Simulation summary

| Compound | Symmetry | Case | Functional | Remark | Result |
|---|---|---|---|---|---|
| Li$_5$VP$_3$ | Imm2, no. 44 | (051)-oriented surface | r2SCAN | may be polar | surface energy γ 0.66 J m⁻² |
| Zn$_6$Fe$_{23}$O$_{40}$ | Cm, no. 8 | - | r²SCAN+U | - | volume per atom 10.9 A^3/atom |
| Li$_5$AsO | Pnma, no. 62 | - | r2SCAN | - | G-modulus 33 GPa; Young's modulus (Y) 79 GPa |
| Cu$_2$NiWS$_6$ | P6$_3$/mmc, no. 194 | - | r²SCAN+rVV10 | - | density ρ 5.67 g/cc; E$_{compound}$ − E$_{competing}$ phases 171 meV/atom; atomisation energy per atom 4.36 eV per atom; density of states at the Fermi energy 0.18 per eV per atom |
| Ag$_2$ZnSb | C2/m, no. 12 | - | r²SCAN+rVV10 | - | heat of formation 0.00 eV per atom |
| Ir$_3$Si$_2$ | P$\bar{3}$m1, no. 164 | - | r2SCAN | - | total magnetic moment per atom 0.00 μ_B/atom |
| CoFeIn2GaO7 | P63mc | - | r²SCAN+U | - | spin-spiral energy gain over the lowest collinear state 7.3 meV per magnetic atom; turn angle per unit length of the magnetic spiral 720 ° per nm; spin-spiral period length 2π/q 5 angstrom; canting angle from collinear alignment of the spin spiral's closest spins that rotate relative to each other 60 degrees |
| BaTi$_2$Sb$_2$ | I4/mmm, no. 139 | - | r2SCAN | - | G-modulus 25 GPa; Young's modulus (Y) 64 GPa |
| LaFe$_2$SiC | Cmcm, no. 63 | - | r2SCAN | - | total magnetic moment per atom 0.00 μ_B/atom |
| Mn$_5$Ge | Cmmm, no. 65 | - | r2SCAN | the magnetic order is undecided | total magnetic moment per atom 0.40 μ_B/atom |
| In$_3$WN$_5$ | P2$_1$, no. 4 | - | r2SCAN | - | heat of formation -0.14 eV per atom |
| Zn$_3$NiTe$_5$ | Pm, no. 6 | - | r²SCAN+rVV10 | - | maximum on-site magnetic moment 0.47 Bohr magnetons; net magnetization 0.00 T; absolute DOS spin polarization at E$_F$ 1 %; E(lowest non-FM order) − E(FM) -7 meV per magnetic atom |
| B$_2$As | C2/m, no. 12 | - | HSE06 | - | calculated minimum direct energy gap 2.36 eV |
| chalcopyrite ZnGeSb$_2$ | - | (116)-oriented surface | r2SCAN | - | surface energy γ 0.57 J m⁻² |
| Fe$_4$VSe$_5$ | P2$_1$/c, no. 14 | - | r²SCAN+rVV10 | - | volume per atom 20.9 A^3/atom |
| MnInAl$_2$ | I4/mmm, no. 139 | - | r2SCAN | - | total magnetic moment per atom 0.00 μ_B/atom |
| HfNbMn3Fe | P63mc | (10-10) surface | r2SCAN | - | work function Φ 4.00 eV |
| Sr$_2$MgIn$_2$N$_4$ | P$\bar{6}$m2, no. 187 | - | r2SCAN | - | volume per atom 15.9 A^3/atom |
| LaHg$_2$ | P6$_3$/mmc, no. 194 | - | r2SCAN | - | G-modulus 26 GPa; Young's modulus (Y) 68 GPa |
| Mn$_4$N$_3$ | I4/mmm, no. 139 | (001)-oriented surface | r2SCAN | - | surface energy γ 1.12 J m⁻² |
| TmSc$_3$O$_6$ | Pcca, no. 54 | - | r2SCAN | - | volume per atom 12.4 A^3/atom |
| MnSb | F$\bar{4}$3m, no. 216 | double counting: fixed, kelvin: 600 | PBEsol+DMFT at 600 K with a fixed double counting, paramagnetic | - | paramagnetic DMFT band gap 0.0 eV; largest screened local moment along one axis from paramagnetic DMFT 3.80 Bohr magnetons; largest instantaneous local magnetic moment along one axis from DMFT 3.89 Bohr magnetons |
| MgCoO3 | Fddd | - | r²SCAN+U | - | volume per atom 10.0 A^3/atom |
| Li$_2$RuNbO$_6$ | R3, no. 146 | - | r2SCAN | - | t$_{max}$ (frontier d bands) 0.138 eV; spread in frontier d-orbital energies ε$_d$ 0.07 eV; bandwidth W of the frontier d states 1.07 eV; dimensionality of the strong-hopping network 3 |
| K$_2$Na$_2$CdP$_2$ | R$\bar{3}$m, no. 166 | - | HSE06 | - | calculated VBM–CBM gap 1.28 eV |
| CoPdS$_2$ | C2, no. 5 | - | r2SCAN | - | volume per atom 18.1 A^3/atom |
| FeScTaO$_5$ | Cc, no. 9 | - | r²SCAN+U | - | density ρ 6.33 g/cc; E$_{compound}$ − E$_{competing}$ phases 35 meV/atom |
| CdGa2SnAs4 | I-42m | (110) surface | r²SCAN+rVV10 | - | surface energy γ 0.74 J m⁻² |
| KCuVF$_7$ | C2/c, no. 15 | - | r²SCAN+U | - | density ρ 3.32 g/cc; E$_{compound}$ − E$_{competing}$ phases 30 meV/atom |
| BaLaNbO5 | P63/mmc | - | r2SCAN | - | total magnetic moment per atom 0.00 μ_B/atom |
| La$_2$Ag$_2$MgSe$_5$ | C2/m, no. 12 | - | r²SCAN+rVV10 | - | density ρ 6.24 g/cc; atomisation energy per atom 4.52 eV per atom |
| Pb2MnO4 | P-421c | - | r²SCAN+U | - | calculated minimum direct energy gap 1.83 eV |